| compound | symmetry | system | method | remark | result |
|---|---|---|---|---|---|
| TiN | Fm-3m | in tension along [110], other stresses relaxed | DFT (r2SCAN) | - | strain perpendicular to both the pulling direction and [001] at 1% axial extension -0.3 %; strain perpendicular to both the pulling direction and [001] at 2.5% axial extension -0.7 %; strain perpendicular to both the pulling direction and [001] at 5% axial extension -1.4 %; strain perpendicular to both the pulling direction and [001] at 7.5% axial extension -1.9 %; strain perpendicular to both the pulling direction and [001] at 10% axial extension -2.4 %; strain perpendicular to both the pulling direction and [001] at 12.5% axial extension -2.9 % |
| tetragonal MoSi2 | I4/mmm | C11b structure, under a constant hydrostatic tension of 2 GPa, in tension along [001], other stresses relaxed, stress and strain counted from the hydrostatic state | DFT (r2SCAN) | - | transverse strain along [100] at 1% tensile strain -0.2 %; transverse strain along [100] at 2.5% tensile strain -0.4 %; transverse strain along [100] at 5% tensile strain -0.8 %; transverse strain along [100] at 7.5% tensile strain -1.1 % |
| tetragonal WSi2 | I4/mmm | C11b structure, in compression along [110], other stresses relaxed | DFT (r2SCAN) | past the first instability in r2SCAN | [001] lateral strain at a longitudinal compressive strain of 16% 6.6 %; [001] lateral strain at a longitudinal compressive strain of 17.4% 8.7 %; [001] lateral strain at a longitudinal compressive strain of 18% 9.6 %; [001] lateral strain at a longitudinal compressive strain of 19% 11.3 %; [001] lateral strain at a longitudinal compressive strain of 20% 13.9 % |
| cubic AuAl2 | Fm-3m | fluorite-type structure, in tension along [100], other stresses relaxed | DFT (r2SCAN) | - | transverse strain along [010] at 1% tensile strain -0.4 %; transverse strain along [010] at 2.5% tensile strain -1.0 %; transverse strain along [010] at 5% tensile strain -1.9 %; transverse strain along [010] at 7.5% tensile strain -2.8 %; transverse strain along [010] at 10% tensile strain -3.7 %; transverse strain along [010] at 12.5% tensile strain -4.4 % |
| hexagonal GaN | P63mc | wurtzite structure, under a constant hydrostatic tension of 2 GPa, in tension along [2-1-10], other stresses relaxed, stress and strain counted from the hydrostatic state | DFT (r2SCAN) | - | strain perpendicular to both the pulling direction and [0001] at 1% axial extension -0.3 %; strain perpendicular to both the pulling direction and [0001] at 2.5% axial extension -0.8 %; strain perpendicular to both the pulling direction and [0001] at 5% axial extension -1.6 %; strain perpendicular to both the pulling direction and [0001] at 7.5% axial extension -2.4 %; strain perpendicular to both the pulling direction and [0001] at 10% axial extension -3.2 %; strain perpendicular to both the pulling direction and [0001] at 12.5% axial extension -4.1 % |
| SiO2 | P3121 | α-quartz structure, in tension along [2-1-10], other stresses relaxed | DFT (r2SCAN) | past the first instability in r2SCAN | transverse strain along [01-10] at 35% tensile strain -1.0 %; transverse strain along [01-10] at 36.2% tensile strain -1.2 % |
| cubic Si | Fd-3m | in compression along [100], other stresses relaxed | DFT (r2SCAN) | - | [010] lateral strain at a longitudinal compressive strain of 24% 9.2 %; [010] lateral strain at a longitudinal compressive strain of 26% 10.1 % |
| AlAs | F-43m | in tension along [111], other stresses relaxed | DFT (r2SCAN) | - | transverse strain along [1-10] at 1% tensile strain -0.2 %; transverse strain along [1-10] at 2.5% tensile strain -0.5 %; transverse strain along [1-10] at 5% tensile strain -0.9 %; transverse strain along [1-10] at 7.5% tensile strain -1.2 %; transverse strain along [1-10] at 10% tensile strain -1.4 %; transverse strain along [1-10] at 12.5% tensile strain -1.6 % |
| BAs | F-43m | in tension along [110], other stresses relaxed | DFT (r2SCAN) | - | strain perpendicular to both the pulling direction and [001] at 1% axial extension 0.0 %; strain perpendicular to both the pulling direction and [001] at 2.5% axial extension 0.0 %; strain perpendicular to both the pulling direction and [001] at 5% axial extension -0.1 %; strain perpendicular to both the pulling direction and [001] at 7.5% axial extension -0.1 %; strain perpendicular to both the pulling direction and [001] at 10% axial extension -0.1 %; strain perpendicular to both the pulling direction and [001] at 12.5% axial extension -0.1 % |
| tetragonal TiAl | P4/mmm | L10 structure, in tension along [001], other stresses relaxed | DFT (r2SCAN) | past the first instability in r2SCAN | strain perpendicular to both the pulling direction and [100] at 20% axial extension -4.4 %; strain perpendicular to both the pulling direction and [100] at 22.5% axial extension -4.6 %; strain perpendicular to both the pulling direction and [100] at 25% axial extension -4.8 %; strain perpendicular to both the pulling direction and [100] at 27.5% axial extension -5.0 %; strain perpendicular to both the pulling direction and [100] at 30% axial extension -5.2 %; strain perpendicular to both the pulling direction and [100] at 32.5% axial extension -5.3 % |
| hexagonal SiC | P63mc | 4H polytype, in compression along [2-1-10], other stresses relaxed | DFT (r2SCAN) | - | lateral strain ε_lat normal to the plane containing the load axis and [0001] at 12% longitudinal compressive strain 2.2 %; lateral strain ε_lat normal to the plane containing the load axis and [0001] at 14% longitudinal compressive strain 2.5 %; lateral strain ε_lat normal to the plane containing the load axis and [0001] at 16% longitudinal compressive strain 2.8 % |
| Cu | Fm-3m | in tension along [100], other stresses relaxed | DFT (r2SCAN) | past the first instability in r2SCAN | strain perpendicular to both the pulling direction and [010] at 10% axial extension -3.2 %; strain perpendicular to both the pulling direction and [010] at 12.5% axial extension -3.8 %; strain perpendicular to both the pulling direction and [010] at 15% axial extension -4.3 %; strain perpendicular to both the pulling direction and [010] at 17.5% axial extension -4.6 %; strain perpendicular to both the pulling direction and [010] at 20% axial extension -5.0 %; strain perpendicular to both the pulling direction and [010] at 22.5% axial extension -5.3 % |
| cubic GaAs | F-43m | under a constant hydrostatic pressure of 4 GPa, in tension along [100], other stresses relaxed, stress and strain counted from the hydrostatic state | DFT (r2SCAN) | - | strain perpendicular to both the pulling direction and [010] at 1% axial extension -0.3 %; strain perpendicular to both the pulling direction and [010] at 2.5% axial extension -0.8 %; strain perpendicular to both the pulling direction and [010] at 5% axial extension -1.5 %; strain perpendicular to both the pulling direction and [010] at 7.5% axial extension -2.2 %; strain perpendicular to both the pulling direction and [010] at 10% axial extension -2.8 %; strain perpendicular to both the pulling direction and [010] at 12.5% axial extension -3.3 % |
| rhombohedral LiTaO3 | R3c | LiNbO3-type structure, in compression along [10-10], other stresses relaxed | DFT (r2SCAN) | past the first instability in r2SCAN | lateral strain ε_lat normal to the plane containing the load axis and [-12-10] at 18% longitudinal compressive strain 6.2 %; lateral strain ε_lat normal to the plane containing the load axis and [-12-10] at 20% longitudinal compressive strain 7.1 %; lateral strain ε_lat normal to the plane containing the load axis and [-12-10] at 21% longitudinal compressive strain 7.7 %; lateral strain ε_lat normal to the plane containing the load axis and [-12-10] at 21.5% longitudinal compressive strain 7.9 % |
| Ge | Fd-3m | under a constant hydrostatic pressure of 8 GPa, in tension along [100], other stresses relaxed, stress and strain counted from the hydrostatic state | DFT (r2SCAN) | - | transverse strain along [010] at 15% tensile strain -3.7 %; transverse strain along [010] at 17.5% tensile strain -4.2 %; transverse strain along [010] at 20% tensile strain -4.8 % |
| cubic Al | Fm-3m | in tension along [221], other stresses relaxed | DFT (r2SCAN) | - | strain perpendicular to both the pulling direction and [1-10] at 1% axial extension -0.3 %; strain perpendicular to both the pulling direction and [1-10] at 2.5% axial extension -0.8 %; strain perpendicular to both the pulling direction and [1-10] at 5% axial extension -1.5 %; strain perpendicular to both the pulling direction and [1-10] at 7.5% axial extension -2.2 %; strain perpendicular to both the pulling direction and [1-10] at 10% axial extension -3.2 %; strain perpendicular to both the pulling direction and [1-10] at 12.5% axial extension -4.4 % |
| hexagonal AlN | P63mc | wurtzite structure, in tension along [2-1-13], other stresses relaxed | DFT (r2SCAN) | - | strain perpendicular to both the pulling direction and [01-10] at 1% axial extension -0.3 %; strain perpendicular to both the pulling direction and [01-10] at 2.5% axial extension -0.7 %; strain perpendicular to both the pulling direction and [01-10] at 5% axial extension -1.5 %; strain perpendicular to both the pulling direction and [01-10] at 7.5% axial extension -2.3 %; strain perpendicular to both the pulling direction and [01-10] at 10% axial extension -3.2 %; strain perpendicular to both the pulling direction and [01-10] at 12.5% axial extension -4.2 % |
| cubic InP | F-43m | under a constant hydrostatic pressure of 8 GPa, in tension along [111], other stresses relaxed, stress and strain counted from the hydrostatic state | DFT (r2SCAN) | - | transverse strain along [1-10] at 1% tensile strain -0.3 %; transverse strain along [1-10] at 2.5% tensile strain -0.7 %; transverse strain along [1-10] at 5% tensile strain -1.4 %; transverse strain along [1-10] at 7.5% tensile strain -2.1 %; transverse strain along [1-10] at 10% tensile strain -2.7 %; transverse strain along [1-10] at 12.5% tensile strain -3.1 % |
| rhombohedral LiNbO3 | R3c | LiNbO3-type structure, in compression along [0001], other stresses relaxed | DFT (r2SCAN) | - | lateral strain ε_lat normal to the plane containing the load axis and [2-1-10] at 0.8% longitudinal compressive strain 0.2 %; lateral strain ε_lat normal to the plane containing the load axis and [2-1-10] at 2% longitudinal compressive strain 0.5 %; lateral strain ε_lat normal to the plane containing the load axis and [2-1-10] at 4% longitudinal compressive strain 1.1 %; lateral strain ε_lat normal to the plane containing the load axis and [2-1-10] at 6% longitudinal compressive strain 1.6 %; lateral strain ε_lat normal to the plane containing the load axis and [2-1-10] at 8% longitudinal compressive strain 2.3 %; lateral strain ε_lat normal to the plane containing the load axis and [2-1-10] at 10% longitudinal compressive strain 2.9 % |
| cubic RuAl | Pm-3m | under a constant hydrostatic tension of 2 GPa, in tension along [100], other stresses relaxed, stress and strain counted from the hydrostatic state | DFT (r2SCAN) | - | strain perpendicular to both the pulling direction and [010] at 1% axial extension -0.3 %; strain perpendicular to both the pulling direction and [010] at 2.5% axial extension -0.8 %; strain perpendicular to both the pulling direction and [010] at 5% axial extension -1.5 %; strain perpendicular to both the pulling direction and [010] at 7.5% axial extension -2.1 %; strain perpendicular to both the pulling direction and [010] at 10% axial extension -2.8 %; strain perpendicular to both the pulling direction and [010] at 12.5% axial extension -3.3 % |
| MgO | Fm-3m | in tension along [110], other stresses relaxed | DFT (r2SCAN) | - | transverse strain along [001] at 15% tensile strain -4.3 % |
| cubic InSb | F-43m | in tension along [110], other stresses relaxed | DFT (r2SCAN) | - | strain perpendicular to both the pulling direction and [001] at 1% axial extension -0.1 %; strain perpendicular to both the pulling direction and [001] at 2.5% axial extension 0.0 %; strain perpendicular to both the pulling direction and [001] at 5% axial extension -0.1 %; strain perpendicular to both the pulling direction and [001] at 7.5% axial extension 0.0 %; strain perpendicular to both the pulling direction and [001] at 10% axial extension 0.0 %; strain perpendicular to both the pulling direction and [001] at 12.5% axial extension 0.1 % |
| cubic Ir | Fm-3m | under a constant hydrostatic pressure of 4 GPa, in tension along [111], other stresses relaxed, stress and strain counted from the hydrostatic state | DFT (r2SCAN) | - | transverse strain along [1-10] at 1% tensile strain -0.2 %; transverse strain along [1-10] at 2.5% tensile strain -0.5 %; transverse strain along [1-10] at 5% tensile strain -0.9 %; transverse strain along [1-10] at 7.5% tensile strain -1.2 % |
| hexagonal ZnO | P63mc | wurtzite structure, in tension along [2-1-10], other stresses relaxed | DFT (r2SCAN) | - | transverse strain along [0001] at 15% tensile strain -5.5 %; transverse strain along [0001] at 17.5% tensile strain -6.8 %; transverse strain along [0001] at 18.8% tensile strain -7.7 %; transverse strain along [0001] at 20% tensile strain -9.0 % |
| cubic CoSi2 | Fm-3m | fluorite-type structure, under a constant hydrostatic pressure of 8 GPa, in tension along [100], other stresses relaxed, stress and strain counted from the hydrostatic state | DFT (r2SCAN) | run without spin, though a magnetic state lies lower at the highest stress; past the first instability in r2SCAN | strain perpendicular to both the pulling direction and [010] at 60% axial extension -10.9 %; strain perpendicular to both the pulling direction and [010] at 62.5% axial extension -11.1 %; strain perpendicular to both the pulling direction and [010] at 65% axial extension -11.2 %; strain perpendicular to both the pulling direction and [010] at 67.5% axial extension -11.4 %; strain perpendicular to both the pulling direction and [010] at 70% axial extension -11.4 % |
| cubic Ta | Im-3m | in tension along [100], other stresses relaxed | DFT (r2SCAN) | - | strain perpendicular to both the pulling direction and [010] at 15% axial extension -5.0 %; strain perpendicular to both the pulling direction and [010] at 16.4% axial extension -5.4 %; strain perpendicular to both the pulling direction and [010] at 17.5% axial extension -5.8 %; strain perpendicular to both the pulling direction and [010] at 18.1% axial extension -6.0 %; strain perpendicular to both the pulling direction and [010] at 18.8% axial extension -6.2 %; strain perpendicular to both the pulling direction and [010] at 20% axial extension -6.7 % |
| hexagonal WSe2 | P63/mmc | 2H polytype, in tension along [0001], other stresses relaxed | r²SCAN+rVV10 | - | strain perpendicular to both the pulling direction and [2-1-10] at 1% axial extension 0.0 %; strain perpendicular to both the pulling direction and [2-1-10] at 2.5% axial extension -0.1 %; strain perpendicular to both the pulling direction and [2-1-10] at 5% axial extension -0.1 %; strain perpendicular to both the pulling direction and [2-1-10] at 7.5% axial extension -0.2 %; strain perpendicular to both the pulling direction and [2-1-10] at 8.8% axial extension -0.2 %; strain perpendicular to both the pulling direction and [2-1-10] at 9.4% axial extension -0.2 % |
| InAs | F-43m | in tension along [100], other stresses relaxed | DFT (r2SCAN) | - | transverse strain along [010] at 1% tensile strain -0.4 %; transverse strain along [010] at 2.5% tensile strain -0.9 %; transverse strain along [010] at 5% tensile strain -1.6 %; transverse strain along [010] at 7.5% tensile strain -2.4 %; transverse strain along [010] at 10% tensile strain -3.1 %; transverse strain along [010] at 12.5% tensile strain -3.7 % |
| hexagonal Ru | P63/mmc | under a constant hydrostatic tension of 2 GPa, in tension along [0001], other stresses relaxed, stress and strain counted from the hydrostatic state | DFT (r2SCAN) | past the first instability in r2SCAN | transverse strain along [2-1-10] at 7.5% tensile strain -1.3 %; transverse strain along [2-1-10] at 10% tensile strain -1.7 %; transverse strain along [2-1-10] at 12.5% tensile strain -2.0 %; transverse strain along [2-1-10] at 15% tensile strain -2.4 %; transverse strain along [2-1-10] at 17.5% tensile strain -2.8 %; transverse strain along [2-1-10] at 20% tensile strain -3.2 % |
| cubic Al3Sc | Pm-3m | L12 structure, in tension along [100], other stresses relaxed | DFT (r2SCAN) | - | strain perpendicular to both the pulling direction and [010] at 1% axial extension -0.2 %; strain perpendicular to both the pulling direction and [010] at 2.5% axial extension -0.4 %; strain perpendicular to both the pulling direction and [010] at 5% axial extension -0.7 %; strain perpendicular to both the pulling direction and [010] at 7.5% axial extension -1.0 %; strain perpendicular to both the pulling direction and [010] at 10% axial extension -1.3 %; strain perpendicular to both the pulling direction and [010] at 12.5% axial extension -1.7 % |
| hexagonal Co | P63/mmc | under a constant hydrostatic pressure of 4 GPa, in tension along [2-1-10], other stresses relaxed, stress and strain counted from the hydrostatic state | DFT-PBEsol | - | transverse strain along [0001] at 1% tensile strain -0.2 %; transverse strain along [0001] at 2.5% tensile strain -0.4 %; transverse strain along [0001] at 5% tensile strain -0.8 %; transverse strain along [0001] at 6.2% tensile strain -1.1 %; transverse strain along [0001] at 7.5% tensile strain -1.3 %; transverse strain along [0001] at 8.4% tensile strain -1.6 % |
| cubic SrTiO3 | Pm-3m | cubic perovskite structure, in tension along [100], other stresses relaxed | DFT (r2SCAN) | in r2SCAN the structure is unstable, or nearly so, even before it's strained | transverse strain along [010] at 30% tensile strain -4.0 % |